Calculated properties

1. La2 S1 Se1 (P4/mmm), P-on-S substitution (PS), 1 out of 8: DFT-PBEsol substitution energy E_sub 1.05 eV
2. Al2 Mg1 O6 Ti1 (R3), H-on-O substitution (HO) (site 1 of 2), 1 out of 24: DFT-r2SCAN substitution energy E_sub 5.62 eV
3. Ge1 Pd4 Pt2 Si2 (P1), Fe-on-Pt substitution (FePt) (3-fold site), 1 out of 6: SevenNet-l3i5 (machine-learned potential) substitution energy E_sub 0.89 eV
4. Pd12AuIn3 (P4/mmm), Zn substituting for In (site 2 of 2), 1 in 6: DFT-r2SCAN substitution energy E_sub 0.69 eV
5. A15 Nb3Si (Pm-3n), Re-on-Nb substitution (ReNb), 1 out of 24: DFT-r2SCAN substitution energy E_sub -0.31 eV
6. Au2 Rh1 Sr8 (C2/m), Pt-on-Au substitution (PtAu), 1 out of 6: PET-MAD-S 1.6 (machine-learned potential) substitution energy E_sub -0.34 eV
7. Al5 Mo1 (R-3c), Pt-on-Mo substitution (PtMo), 1 out of 8: DFT-HSE06 substitution energy E_sub 0.36 eV
8. Mn1 Na1 O6 Si2 (C2/c), Pt-on-Mn substitution (PtMn), 1 out of 4: DFT-PBEsol substitution energy E_sub 4.16 eV
9. B2 Gd1 Ru3 (P6/mmm), Al-on-B substitution (AlB), 1 out of 12: DFT-PBEsol substitution energy E_sub 1.24 eV
10. O2 Si1 (P6322), Zn-on-Si substitution (ZnSi), 1 out of 12: SCAN+rVV10 (remark: doubtful: it includes the strain energy of another functional's geometry) substitution energy E_sub 9.89 eV
11. Au1 Nb6 Rh1 (Pm-3), Pd-on-Au substitution (PdAu), 1 out of 4: vdW-DF2 (remark: doubtful: it includes the strain energy of another functional's geometry) substitution energy E_sub -0.33 eV
12. L12 TiPt3 (Pm-3m), Ta-on-Ti substitution (TaTi), 1 out of 8: r2SCAN+SOC (remark: doubtful: it includes the strain energy of another functional's geometry) substitution energy E_sub 1.12 eV
13. reidite (ZrSiO4), Fe-on-Si substitution (FeSi), 1 out of 8: DFT-r2SCAN substitution energy E_sub 5.46 eV
14. B11 TiAg (P4/nmm), Sn-on-Ti substitution (SnTi), 1 out of 16: DFT-r2SCAN substitution energy E_sub -0.07 eV
15. Al1 O6 Sc2 Y1 (R3), In-on-Al substitution (InAl), 1 out of 4: PET-OMat-S (machine-learned potential) substitution energy E_sub 3.45 eV
16. Bi1 Br1 (P-1), Ge-on-Bi substitution (GeBi) (site 3 of 4), 1 out of 16: rVV10 (remark: doubtful) substitution energy E_sub 1.00 eV
17. S4 Se2 Sn1 W2 (P1), Te-on-S substitution (TeS) (site 4 of 4), 1 out of 16: optB86b-vdW (remark: doubtful: it includes the strain energy of another functional's geometry) substitution energy E_sub 0.94 eV
18. Al2 Pd5 Y1 (Fmmm), Sn-on-Al substitution (SnAl), 1 out of 8: DFT-PBEsol substitution energy E_sub 1.35 eV
19. Al3 Ga1 N6 Sc2 (P4mm), Ti-on-Sc substitution (TiSc) (site 1 of 2), 1 out of 8: SCAN+rVV10 (remark: doubtful: it includes the strain energy of another functional's geometry) substitution energy E_sub 0.52 eV
20. Ge9 Si7 (P3m1), In-on-Ge substitution (InGe) (site 6 of 9), 1 out of 27: DFT-HSE06 (remark: doubtful: it includes the strain energy of another functional's geometry) substitution energy E_sub 1.13 eV
21. Ag1 I3 Tl2 (R-3), Br-on-I substitution (BrI) (1-fold site), 1 out of 18: MACE-MPA-0 (machine-learned potential) substitution energy E_sub -0.30 eV
22. Hg2 Se2 Te5 Zn5 (P1), Al-on-Hg substitution (AlHg) (next to 4 Te), 1 out of 4: PET-OMAD-S (machine-learned potential) substitution energy E_sub -0.47 eV
23. super-Cmcm InSb, Y-on-In substitution (YIn) (site 1 of 2), 1 out of 12: DFT-PBEsol substitution energy E_sub -1.83 eV
24. β-WP2, Ca-on-W substitution (CaW), 1 out of 12: DFT-HSE06 (remark: doubtful: it includes the strain energy of another functional's geometry) substitution energy E_sub 2.12 eV